Simulation summary

scalar-relativistic Hartree-Fock run on isolated neutral C–Mo atom pair, lowest electronic state found, relative to the separate atoms (remark: not checked against measurements) finished: pair interaction energy at an interatomic distance of 0.4 Å = 1008.2 eV, pair interaction energy at an interatomic distance of 0.45 Å = 730.1 eV, pair interaction energy at an interatomic distance of 0.5 Å = 542.5 eV, pair interaction energy at an interatomic distance of 0.6 Å = 314.2 eV, pair interaction energy at an interatomic distance of 0.7 Å = 184.6 eV, pair interaction energy at an interatomic distance of 0.8 Å = 107.5 eV
scalar-relativistic ωB97M-V run on an isolated pair of neutral Si and Cr atoms, lowest electronic state found, relative to the separate atoms (remark: not checked against measurements) finished: pair interaction energy at an interatomic distance of 0.45 Å = 957.2 eV, pair interaction energy at an interatomic distance of 0.5 Å = 710.4 eV, pair interaction energy at an interatomic distance of 0.6 Å = 420.2 eV, pair interaction energy at an interatomic distance of 0.7 Å = 267.0 eV, pair interaction energy at an interatomic distance of 0.8 Å = 169.7 eV, pair interaction energy at an interatomic distance of 0.9 Å = 103.9 eV
scalar-relativistic MP2 run on an isolated pair of neutral W and Bi atoms, lowest electronic state found, relative to the separate atoms (remark: not checked against measurements; lacks spin-orbit coupling, which matters here) finished: pair interaction energy at an interatomic distance of 2.2 Å = -0.618 eV, pair interaction energy at an interatomic distance of 2.4 Å = -1.723 eV
scalar-relativistic PBE0 run on isolated neutral H–Os atom pair, lowest electronic state found, relative to the separate atoms (remark: not checked against measurements) finished: pair interaction energy at an interatomic distance of 0.3 Å = 508.7 eV, pair interaction energy at an interatomic distance of 0.35 Å = 350.1 eV, pair interaction energy at an interatomic distance of 0.4 Å = 248.4 eV
scalar-relativistic MP2 run on an isolated pair of neutral Nb atoms, lowest electronic state found, relative to the separate atoms (remark: not checked against measurements) finished: pair interaction energy at an interatomic distance of 0.5 Å = 2468.3 eV, pair interaction energy at an interatomic distance of 0.6 Å = 1372.1 eV, pair interaction energy at an interatomic distance of 0.7 Å = 821.7 eV, pair interaction energy at an interatomic distance of 0.8 Å = 502.4 eV, pair interaction energy at an interatomic distance of 0.9 Å = 303.2 eV, pair interaction energy at an interatomic distance of 1 Å = 180.8 eV
scalar-relativistic MP2 run on isolated neutral Mo–Ru atom pair, lowest electronic state found, relative to the separate atoms (remark: not checked against measurements) finished: pair interaction energy at an interatomic distance of 0.45 Å = 3682.1 eV, pair interaction energy at an interatomic distance of 0.5 Å = 2668.5 eV, pair interaction energy at an interatomic distance of 0.6 Å = 1513.5 eV, pair interaction energy at an interatomic distance of 0.7 Å = 897.5 eV, pair interaction energy at an interatomic distance of 0.8 Å = 525.8 eV, pair interaction energy at an interatomic distance of 0.9 Å = 304.9 eV
scalar-relativistic MP2 run on isolated neutral Cs–Au atom pair, lowest electronic state found, relative to the separate atoms (remark: not checked against measurements) finished: pair interaction energy at an interatomic distance of 0.45 Å = 6383.9 eV, pair interaction energy at an interatomic distance of 0.5 Å = 4630.1 eV, pair interaction energy at an interatomic distance of 0.6 Å = 2594.2 eV, pair interaction energy at an interatomic distance of 0.7 Å = 1503.6 eV, pair interaction energy at an interatomic distance of 0.9 Å = 572.0 eV, pair interaction energy at an interatomic distance of 1 Å = 360.5 eV
scalar-relativistic Hartree-Fock run on isolated neutral Cs–Hf atom pair, lowest electronic state found, relative to the separate atoms (remark: not checked against measurements; lacks spin-orbit coupling, which matters here) finished: pair interaction energy at an interatomic distance of 2 Å = 9.911 eV, pair interaction energy at an interatomic distance of 2.2 Å = 5.324 eV, pair interaction energy at an interatomic distance of 2.4 Å = 2.942 eV, pair interaction energy at an interatomic distance of 2.6 Å = 1.683 eV, pair interaction energy at an interatomic distance of 2.8 Å = 0.975 eV, pair interaction energy at an interatomic distance of 3 Å = 0.556 eV
scalar-relativistic PBE0 run on isolated neutral N–Cr atom pair, lowest electronic state found, relative to the separate atoms (remark: not checked against measurements) finished: pair interaction energy at an interatomic distance of 0.35 Å = 1000.0 eV, pair interaction energy at an interatomic distance of 0.4 Å = 720.9 eV, pair interaction energy at an interatomic distance of 0.45 Å = 527.9 eV, pair interaction energy at an interatomic distance of 0.5 Å = 385.6 eV, pair interaction energy at an interatomic distance of 0.6 Å = 205.1 eV, pair interaction energy at an interatomic distance of 0.7 Å = 108.3 eV
scalar-relativistic ωB97M-V run on isolated neutral Rb–Mo atom pair, lowest electronic state found, relative to the separate atoms (remark: not checked against measurements; the basis may hold a barely bound electron too tightly) finished: pair interaction energy at an interatomic distance of 0.35 Å = 6435.3 eV
scalar-relativistic LDA run on isolated neutral Cr–Fe atom pair, lowest electronic state found, relative to the separate atoms (remark: not checked against measurements) finished: pair interaction energy at an interatomic distance of 0.5 Å = 1066.4 eV, pair interaction energy at an interatomic distance of 0.6 Å = 531.3 eV, pair interaction energy at an interatomic distance of 0.7 Å = 280.7 eV, pair interaction energy at an interatomic distance of 0.8 Å = 156.2 eV, pair interaction energy at an interatomic distance of 0.9 Å = 88.16 eV, pair interaction energy at an interatomic distance of 1 Å = 48.42 eV
scalar-relativistic PBE0 run on an isolated pair of neutral Ne and Bi atoms, lowest electronic state found, relative to the separate atoms (remark: not checked against measurements) finished: pair interaction energy at an interatomic distance of 0.25 Å = 7993.0 eV, pair interaction energy at an interatomic distance of 0.3 Å = 5151.2 eV, pair interaction energy at an interatomic distance of 0.35 Å = 3487.1 eV, pair interaction energy at an interatomic distance of 0.4 Å = 2451.5 eV, pair interaction energy at an interatomic distance of 0.45 Å = 1764.9 eV, pair interaction energy at an interatomic distance of 0.5 Å = 1290.9 eV
scalar-relativistic ωB97M-V run on isolated neutral Ni–Pb atom pair, lowest electronic state found, relative to the separate atoms (remark: not checked against measurements; lacks spin-orbit coupling, which matters here) finished: pair interaction energy at an interatomic distance of 1 Å = 192.8 eV, pair interaction energy at an interatomic distance of 1.1 Å = 122.4 eV, pair interaction energy at an interatomic distance of 1.2 Å = 77.45 eV, pair interaction energy at an interatomic distance of 1.3 Å = 49.10 eV, pair interaction energy at an interatomic distance of 1.4 Å = 31.26 eV, pair interaction energy at an interatomic distance of 1.5 Å = 19.66 eV
scalar-relativistic ωB97M-V run on isolated neutral Cr–Bi atom pair, lowest electronic state found, relative to the separate atoms (remark: not checked against measurements) finished: pair interaction energy at an interatomic distance of 0.3 Å = 10992.6 eV, pair interaction energy at an interatomic distance of 0.35 Å = 7288.5 eV, pair interaction energy at an interatomic distance of 0.4 Å = 4982.9 eV, pair interaction energy at an interatomic distance of 0.45 Å = 3531.8 eV, pair interaction energy at an interatomic distance of 0.5 Å = 2571.4 eV, pair interaction energy at an interatomic distance of 0.6 Å = 1409.0 eV
scalar-relativistic Hartree-Fock run on an isolated pair of neutral Mn and Sn atoms, lowest electronic state found, relative to the separate atoms (remark: not checked against measurements) finished: pair interaction energy at an interatomic distance of 0.3 Å = 8003.3 eV, pair interaction energy at an interatomic distance of 0.35 Å = 5397.9 eV, pair interaction energy at an interatomic distance of 0.4 Å = 3778.0 eV, pair interaction energy at an interatomic distance of 0.45 Å = 2734.5 eV, pair interaction energy at an interatomic distance of 0.5 Å = 2010.4 eV, pair interaction energy at an interatomic distance of 0.6 Å = 1079.8 eV
scalar-relativistic r²SCAN run on an isolated pair of neutral Be and Rb atoms, lowest electronic state found, relative to the separate atoms (remark: not checked against measurements) finished: pair interaction energy at an interatomic distance of 0.35 Å = 932.9 eV, pair interaction energy at an interatomic distance of 0.4 Å = 674.8 eV, pair interaction energy at an interatomic distance of 0.45 Å = 494.5 eV, pair interaction energy at an interatomic distance of 0.5 Å = 369.3 eV, pair interaction energy at an interatomic distance of 0.6 Å = 219.3 eV, pair interaction energy at an interatomic distance of 0.7 Å = 140.5 eV
scalar-relativistic LDA run on isolated neutral He–O atom pair, lowest electronic state found, relative to the separate atoms (remark: not checked against measurements) finished: pair interaction energy at an interatomic distance of 0.25 Å = 273.4 eV, pair interaction energy at an interatomic distance of 0.3 Å = 177.0 eV, pair interaction energy at an interatomic distance of 0.35 Å = 116.6 eV, pair interaction energy at an interatomic distance of 0.4 Å = 77.64 eV, pair interaction energy at an interatomic distance of 0.45 Å = 52.06 eV, pair interaction energy at an interatomic distance of 0.5 Å = 35.04 eV
scalar-relativistic r²SCAN run on isolated neutral B–Nb atom pair, lowest electronic state found, relative to the separate atoms (remark: not checked against measurements) finished: pair interaction energy at an interatomic distance of 0.125 Å = 9543.7 eV, pair interaction energy at an interatomic distance of 0.15 Å = 6891.2 eV, pair interaction energy at an interatomic distance of 0.2 Å = 4022.4 eV, pair interaction energy at an interatomic distance of 0.25 Å = 2611.8 eV, pair interaction energy at an interatomic distance of 0.3 Å = 1767.0 eV, pair interaction energy at an interatomic distance of 0.35 Å = 1215.9 eV
scalar-relativistic MP2 run on isolated neutral C–Os atom pair, lowest electronic state found, relative to the separate atoms (remark: not checked against measurements; less sure, as one determinant describes the pair poorly) finished: pair interaction energy at an interatomic distance of 0.7 Å = 216.4 eV
scalar-relativistic LDA run on isolated neutral Mg–Sb atom pair, lowest electronic state found, relative to the separate atoms (remark: not checked against measurements) finished: pair interaction energy at an interatomic distance of 0.6 Å = 673.0 eV, pair interaction energy at an interatomic distance of 0.7 Å = 418.3 eV, pair interaction energy at an interatomic distance of 0.8 Å = 263.0 eV, pair interaction energy at an interatomic distance of 0.9 Å = 163.5 eV, pair interaction energy at an interatomic distance of 1 Å = 103.2 eV, pair interaction energy at an interatomic distance of 1.1 Å = 67.00 eV
scalar-relativistic PBE0 run on an isolated pair of neutral Ne and Y atoms, lowest electronic state found, relative to the separate atoms (remark: not checked against measurements) finished: pair interaction energy at an interatomic distance of 0.2 Å = 7482.7 eV, pair interaction energy at an interatomic distance of 0.25 Å = 4698.9 eV, pair interaction energy at an interatomic distance of 0.3 Å = 3075.6 eV, pair interaction energy at an interatomic distance of 0.35 Å = 2095.0 eV, pair interaction energy at an interatomic distance of 0.4 Å = 1483.5 eV, pair interaction energy at an interatomic distance of 0.45 Å = 1087.2 eV
scalar-relativistic Hartree-Fock run on an isolated pair of neutral Zn atoms, lowest electronic state found, relative to the separate atoms (remark: not checked against measurements) finished: pair interaction energy at an interatomic distance of 0.6 Å = 773.8 eV, pair interaction energy at an interatomic distance of 0.7 Å = 456.3 eV, pair interaction energy at an interatomic distance of 0.8 Å = 271.7 eV, pair interaction energy at an interatomic distance of 0.9 Å = 168.0 eV, pair interaction energy at an interatomic distance of 1 Å = 103.5 eV, pair interaction energy at an interatomic distance of 1.1 Å = 63.64 eV
scalar-relativistic MP2 run on an isolated pair of neutral Cu and Pt atoms, lowest electronic state found, relative to the separate atoms (remark: not checked against measurements; lacks spin-orbit coupling, which matters here) finished: pair interaction energy at an interatomic distance of 1 Å = 163.2 eV, pair interaction energy at an interatomic distance of 1.1 Å = 100.6 eV, pair interaction energy at an interatomic distance of 1.2 Å = 62.30 eV, pair interaction energy at an interatomic distance of 1.5 Å = 13.01 eV, pair interaction energy at an interatomic distance of 1.6 Å = 6.808 eV, pair interaction energy at an interatomic distance of 1.8 Å = 0.504 eV
scalar-relativistic CCSD(T) run on isolated neutral O–Zn atom pair, lowest electronic state found, relative to the separate atoms (remark: not checked against measurements) finished: pair interaction energy at an interatomic distance of 0.125 Å = 11407.6 eV, pair interaction energy at an interatomic distance of 0.15 Å = 8210.2 eV, pair interaction energy at an interatomic distance of 0.2 Å = 4650.7 eV, pair interaction energy at an interatomic distance of 0.25 Å = 2906.3 eV, pair interaction energy at an interatomic distance of 0.3 Å = 1958.5 eV, pair interaction energy at an interatomic distance of 0.35 Å = 1352.9 eV
scalar-relativistic Hartree-Fock run on an isolated pair of neutral Na and Tc atoms, lowest electronic state found, relative to the separate atoms (remark: not checked against measurements) finished: pair interaction energy at an interatomic distance of 1.1 Å = 59.50 eV, pair interaction energy at an interatomic distance of 1.2 Å = 40.69 eV, pair interaction energy at an interatomic distance of 1.3 Å = 27.84 eV, pair interaction energy at an interatomic distance of 1.4 Å = 19.20 eV, pair interaction energy at an interatomic distance of 1.5 Å = 13.73 eV, pair interaction energy at an interatomic distance of 1.6 Å = 9.754 eV
scalar-relativistic LDA run on isolated neutral Mg–Re atom pair, lowest electronic state found, relative to the separate atoms (remark: not checked against measurements) finished: pair interaction energy at an interatomic distance of 0.25 Å = 8520.4 eV, pair interaction energy at an interatomic distance of 0.3 Å = 5413.3 eV, pair interaction energy at an interatomic distance of 0.35 Å = 3613.2 eV, pair interaction energy at an interatomic distance of 0.4 Å = 2512.6 eV, pair interaction energy at an interatomic distance of 0.45 Å = 1795.5 eV, pair interaction energy at an interatomic distance of 0.5 Å = 1301.8 eV
scalar-relativistic LDA run on isolated neutral Ge–Tl atom pair, lowest electronic state found, relative to the separate atoms (remark: not checked against measurements) finished: pair interaction energy at an interatomic distance of 0.35 Å = 8928.9 eV, pair interaction energy at an interatomic distance of 0.4 Å = 6148.5 eV, pair interaction energy at an interatomic distance of 0.45 Å = 4346.4 eV, pair interaction energy at an interatomic distance of 0.5 Å = 3103.4 eV, pair interaction energy at an interatomic distance of 0.6 Å = 1636.5 eV, pair interaction energy at an interatomic distance of 0.7 Å = 929.0 eV
scalar-relativistic MP2 run on an isolated pair of neutral Li and Zr atoms, lowest electronic state found, relative to the separate atoms (remark: not checked against measurements) finished: pair interaction energy at an interatomic distance of 0.1 Å = 8292.9 eV, pair interaction energy at an interatomic distance of 0.125 Å = 5735.9 eV, pair interaction energy at an interatomic distance of 0.15 Å = 4149.5 eV, pair interaction energy at an interatomic distance of 0.2 Å = 2406.0 eV, pair interaction energy at an interatomic distance of 0.25 Å = 1553.6 eV, pair interaction energy at an interatomic distance of 0.3 Å = 1076.4 eV
scalar-relativistic CCSD(T) run on an isolated pair of neutral H and Lu atoms, lowest electronic state found, relative to the separate atoms (remark: not checked against measurements) finished: pair interaction energy at an interatomic distance of 0.7 Å = 40.49 eV, pair interaction energy at an interatomic distance of 0.8 Å = 24.35 eV, pair interaction energy at an interatomic distance of 0.9 Å = 14.78 eV, pair interaction energy at an interatomic distance of 1 Å = 8.760 eV, pair interaction energy at an interatomic distance of 1.1 Å = 4.760 eV, pair interaction energy at an interatomic distance of 1.2 Å = 2.002 eV
scalar-relativistic LDA run on isolated neutral Fe–Pt atom pair, lowest electronic state found, relative to the separate atoms (remark: not checked against measurements) finished: pair interaction energy at an interatomic distance of 0.3 Å = 11029.4 eV, pair interaction energy at an interatomic distance of 0.35 Å = 7285.0 eV, pair interaction energy at an interatomic distance of 0.4 Å = 4929.4 eV, pair interaction energy at an interatomic distance of 0.45 Å = 3450.5 eV, pair interaction energy at an interatomic distance of 0.5 Å = 2482.2 eV, pair interaction energy at an interatomic distance of 0.6 Å = 1334.3 eV
scalar-relativistic PBE0 run on an isolated pair of neutral V and Mn atoms, lowest electronic state found, relative to the separate atoms (remark: not checked against measurements) finished: pair interaction energy at an interatomic distance of 0.5 Å = 1047.0 eV, pair interaction energy at an interatomic distance of 0.6 Å = 526.7 eV, pair interaction energy at an interatomic distance of 0.7 Å = 274.8 eV, pair interaction energy at an interatomic distance of 0.8 Å = 150.0 eV, pair interaction energy at an interatomic distance of 0.9 Å = 84.37 eV, pair interaction energy at an interatomic distance of 1 Å = 47.31 eV
scalar-relativistic MP2 run on an isolated pair of neutral H and As atoms, lowest electronic state found, relative to the separate atoms (remark: not checked against measurements) finished: pair interaction energy at an interatomic distance of 0.6 Å = 45.94 eV, pair interaction energy at an interatomic distance of 0.7 Å = 27.04 eV, pair interaction energy at an interatomic distance of 0.8 Å = 15.27 eV, pair interaction energy at an interatomic distance of 0.9 Å = 7.912 eV, pair interaction energy at an interatomic distance of 1 Å = 3.339 eV, pair interaction energy at an interatomic distance of 1.1 Å = 0.548 eV